Calculated properties

Q: What does RPBE//rev-vdW-DF2 give for the surface reaction SiH3N(CH3)2_ads → N(CH3)2_ads + SiH3_ads on C54 TiSi2(111), Si termination (remark: not checked against measurements)?
A: The reaction energy (each species adsorbed separately) is 0.02 eV.